monoclinic Sr4Ga(CN2)N3 (P21/c, #14) | DFT-HSE06 | theoretical energy gap 2.6 eV
orthorhombic SrSbS3 (Pnma, #62) | DFT-r2SCAN | theoretical energy gap 0.0 eV
GaSiTe3 (C2/m) | r²SCAN+rVV10 | theoretical energy gap 0.4 eV
La2InGaO6 (P21/c) | DFT-HSE06 | theoretical energy gap 4.9 eV
ErAgTe2 (P-421m) | DFT-HSE06 (remark: 4f levels left out) | theoretical energy gap 1.4 eV
hexagonal Ba2Ca3Si7 (P-62m, #189) | DFT-r2SCAN | theoretical energy gap 0.0 eV
C24H32N10O10Zn (P-1) | DFT-HSE06 | theoretical energy gap 3.5 eV
tetragonal CsRb2SiF7 (P4/mbm, #127) | DFT-r2SCAN | theoretical energy gap 6.6 eV
hexagonal Pb5Ge3O11 (P-6, #174) | DFT-r2SCAN | theoretical energy gap 2.7 eV [experimental value: Pb5Ge3O11 (P3): band gap = 3.2 eV (single crystal, approximate)]
orthorhombic LaRu2SiC (Cmcm, #63) | DFT-r2SCAN | theoretical energy gap 0.0 eV
tetragonal Tl2HgVCl6 (I4/m, #87) | DFT-HSE06 | theoretical energy gap 1.8 eV
triclinic NbVF6 (P-1, #2) | DFT-HSE06 | theoretical energy gap 1.8 eV
AmI3 (Cmcm) | DFT-HSE06 | theoretical energy gap 0.6 eV
cubic NaBa4U3O12 (Im-3m, #229) | r²SCAN+U | theoretical energy gap 2.5 eV
Rb2Li4BiSb (Pmm2) | DFT-HSE06 | theoretical energy gap 1.1 eV
rhombohedral PbBi2Se4 (R-3m, #166) | DFT-HSE06 | theoretical energy gap 0.9 eV [experimental value: band gap = 0.32 eV]